DFT results

Y2MgPt3Si4 in P-4m2; r2SCAN meta-GGA; ρλ product along the least favorable axis: 39.5 ×10⁻¹⁶ Ω m²